DFT results

We ran scalar-relativistic PBE0 on the Be–Br pair (neutral atoms, isolated) (lowest-energy state found, with respect to the isolated atoms) (remark: not checked against measurements) and found that its interaction potential at an internuclear distance of 0.8 Å is 76.96 eV, its interaction potential at an internuclear distance of 0.9 Å is 50.74 eV, its interaction potential at an internuclear distance of 1 Å is 32.89 eV, its interaction potential at an internuclear distance of 1.1 Å is 20.40 eV, its interaction potential at an internuclear distance of 1.2 Å is 11.77 eV and its interaction potential at an internuclear distance of 1.3 Å is 5.917 eV.
When V_O defect in the interface region of Al2O3 on Al0.25Ga0.75N(0001) (0.8 Å into the amorphous Al2O3 from interface 1, the Ga face, (0001), of Al0.25Ga0.75N against Al2O3, total charge 0, reaction: the O vacancy + H2 → 2 H on its cations) is calculated with r2SCAN (remark: one path at one site in one model; an end point may not be fully relaxed; more than one step, with one saddle converged; the path dips below its end; the products have a lower arrangement; not checked against measurements), the ETS − EFS is 0.90 eV.
We ran r2SCAN + transition-state theory on interstitial H in amorphous In-Zn oxide (In:Zn = 1:2) (156-atom sample no. 6) (remark: a learned potential made the glass; not checked against measurements) and found that its hydrogen/deuterium diffusion coefficient ratio, DH/DD, at 100 °C is 2.7, its hydrogen/deuterium diffusion coefficient ratio, DH/DD, at 200 °C is 1.8, its hydrogen/deuterium diffusion coefficient ratio, DH/DD, at 300 °C is 1.5 and its hydrogen/deuterium diffusion coefficient ratio, DH/DD, at 400 °C is 1.4.
We ran rev-vdW-DF2 on the elementary step RhCl(PF3)2* + Al* → Rh(PF3)2* + AlCl* on Rh(111) (remark: this method puts whole depositions too far uphill) and found that its reaction energy with each species adsorbed separately is -0.57 eV.
When a single Mo adatom on Cu(100) with 0.25 ML Si substituted into the top layer is calculated with RPBE (remark: not checked against measurements; the adatom is metastable, as it's lower once it enters or rearranges the surface; functionals disagree on its spin; the added element's arrangement is assumed), the minimum activation energy for surface diffusion by hopping is 0.969 eV and the energy barrier for the exchange mechanism with a surface atom is 0.046 eV.
We ran harmonic transition-state theory on rev-vdW-DF2 on CH2* → CH* + H* on Ru(10-11) (remark: this method missed its lab check on barriers) and found that its base-10 logarithm of the forward reaction rate constant in s⁻¹ at 200 °C is 12.5, its base-10 logarithm of the forward reaction rate constant in s⁻¹ at 300 °C is 12.6, its base-10 logarithm of the forward reaction rate constant in s⁻¹ at 400 °C is 12.7 and its log10 of the backward rate constant in site⁻¹ s⁻¹ at 300 °C and unit coverages is 4.1.
When O-site F (F_O) in HZO (space group Pc) (polar orthorhombic phase, alternating Hf/Zr (001) layers, charge state +1, O site coordinated by 2 Hf (2.04–2.13 Å) and 1 Zr (2.17 Å)) is calculated with r2SCAN (remark: such values missed their lab check), the initial-state O 1s core-level shift ΔEB with respect to the perfect crystal for the atom at 2.5 Å from the defect centre is 0.25 eV, the initial-state O 1s core-level shift ΔEB with respect to the perfect crystal for the atom at 2.6 Å from the defect centre is 0.21 eV, the ΔEB(O 1s) relative to the perfect crystal (initial state, mean of 3 atoms 2.7 Å from the defect centre) is 0.19 eV, the O 1s binding energy shift from the defect-free crystal in the initial-state approximation, for one atom 2.8 Å from the defect centre (lower value of 2 site types at this distance) is 0.15 eV, the initial-state ΔEB(O 1s) w.r.t. perfect crystal (one atom at r = 2.8 Å from defect center, higher-valued of 2 site types at this r) is 0.21 eV and the initial-state O 1s core-level shift ΔEB with respect to the perfect crystal for the atom at 2.9 Å from the defect centre is 0.15 eV.
When interstitial Cu (Cu_i) in diamond (carbon) ([defect] = 1×10²⁰ cm⁻³, q = +1, ignoring scattering from mobile carriers) is calculated with PBEsol (partly with r2SCAN force constants) + T-matrix and Boltzmann transport (remark: the same calculation in r2SCAN missed its lab check on dopants that give free carriers; may not be converged in the phonon mesh; from a small supercell, whose images affect the defect strongly; rough, as a distortion around the defect is nearly unstable), the phonon thermal conductivity kph at 300 K for a Casimir length of 20 nm is 55.5 W/(m K), the phonon thermal conductivity kph at 300 K for a Casimir length of 100 nm is 125 W/(m K) and the phonon thermal conductivity kph at 300 K for a Casimir length of 1000 nm is 208 W/(m K).
We ran transition-state theory on rev-vdW-DF2//r2SCAN+rVV10 on the reaction [C5H7O2]* + Ru(tmm)(CO)3 → [C5H7O2]Ru(tmm)(CO)2* + CO (Ru(tmm)(CO)3 = tricarbonyl(trimethylenemethane)ruthenium) at a full inhibitor layer of acetylacetone (enol) (bound by Hacac → C5H7O2* + H*; 2.6 per nm²) on clean (001) surface of C54-type TiSi2 (at a gas pressure of 10 Pa, in a 1.57 nm² simulation cell) (remark: not checked against measurements; a higher saddle may lie on the way; from a constrained structure, not a true saddle; the slab has a lower form; with estimated vibrations) and found that its Arrhenius activation energy of the reaction from the adsorbed state at 250 °C is 2.78 eV, its log10[k(250 °C)/s⁻¹] for the adsorbed precursor state reacting is -15.3 and its log10 of the reaction probability per surface collision at 250 °C is -28.9.
We ran r2SCAN-D4//ωB97X-D3(BJ) on the electron-induced breakup of a free Sn(SH) molecule into atomic tin, the SH⁺ cation and 2 outgoing electrons (remark: not checked against measurements; an atom's spin-orbit lowering may be too small) and found that its 0 K thermochemical threshold energy is 13.42 eV.
When gaseous Cd(OH)2 is calculated with PBE0-D3(BJ), the permanent dipole moment is 1.78 D, the highest occupied molecular orbital (HOMO) energy is -8.21 eV, the calculated HOMO-LUMO separation is 6.65 eV, the E_ZPVE is 66.2 kJ/mol, the entropy at 298 K and standard pressure is 302 J/(mol K) and the harmonic wavenumber of the strongest infrared band is 649 1/cm.
When Si-O bond breaking by H3PO4(aq) plus H3O⁺(aq) in SiO2 modeled as a Si(OH)F2-OSiH3 cluster (associative mechanism, 3 additional explicit waters, preformed etchant complex at 1 mol/L) is calculated with ωB97M-V/C-PCM//B3LYP-D4 (remark: this method missed its lab check; the change with temperature is unreliable), the log10 of the per-bond transition state theory rate in s⁻¹ at 80 °C with 1 M preformed etchant complex is 0.9 and the log10 of the per-bond transition state theory rate in s⁻¹ at 160 °C with 1 M preformed etchant complex is 1.2.
We ran r2SCAN+rVV10 on a Si dangling bond (backed by three O) near the interface of SiO2 on Si(110) (model 2) (3.5 Å into the amorphous SiO2 from interface 1, total charge 0, reaction: Si• + H2 → Si-H + H) (remark: one path at one site in one model; the same calculation in HSE06 missed its lab check) and found that its forward reaction barrier is 0.64 eV, its ETS − EFS is 0.21 eV and its reaction energy ΔEr (EFS − EIS) is 0.43 eV.
When SiCl2* → SiCl* + Cl* on W(110) is calculated with harmonic transition-state theory on r2SCAN+rVV10//rev-vdW-DF2 (remark: the same calculation in rev-vdW-DF2 missed its lab check on barriers; further bonds break past the saddle), the base-10 logarithm of the forward reaction rate constant in s⁻¹ at 200 °C is 12.1, the base-10 logarithm of the forward reaction rate constant in s⁻¹ at 300 °C is 12.2, the base-10 logarithm of the forward reaction rate constant in s⁻¹ at 400 °C is 12.3, the log10 of the backward rate constant in site⁻¹ s⁻¹ at 300 °C and unit coverages is -0.8 and the log10 of the reaction probability per gas-surface collision at 300 °C is 0.0.
When gaseous SiMe2(NHtBu) (name: (tert-butylamido)dimethylsilicon) is calculated with ωB97X-D3(BJ), the center-to-ligand Si-C separation is 1.882 Å, the Si–N distance is 1.735 Å, the angle subtended at Si by two C atoms is 109 degrees, the smallest C–Si–N valence angle is 105 degrees and the widest angle at silicon between Si–C and Si–N bonds is 113 degrees.
When the reaction SiF2I* → SiF2* + I* on Ni-terminated δ-Ni2Si(100) (axes b < a < c) is calculated with rev-vdW-DF2 (remark: this method missed its lab check; a bond is so stretched that an adsorbate may be little more than its pieces), the activation energy from the adsorbed reactant is 0.23 eV.